Simulation summary

Formula & System & Theory & Remark & Solute segregation energy with respect to the most stable solute site in bulk Ru (negative for attraction) [eV] \\
\hline
O interstitial solute at the 77° (9 -5 -4 -3)/(-3 8 -5 -7) asymmetric GB in hcp-Ru & site at rank 10 of 116 in descending stability according to a machine-learned interatomic potential, solute atoms per area 1.09 nm⁻² & RPBE & not checked against measurements & -1.84 \\